{"formula": "CoPt7", "sg": "I4/mmm", "xc": "WC", "total magnetic moment per atom [μ_B/atom]": 0.44}
{"formula": "gupeiite (Fe3Si)", "case": "under uniaxial strain of -2.4% in the [001] direction, other dimensions fixed", "xc": "HISS", "total magnetic moment per atom [μ_B/atom]": 2.04, "lab value": "unstrained Fe3Si (D0_3 (AlFe3 type), Fm-3m): saturation moment per atom 1.21 μB (6.5 K)"}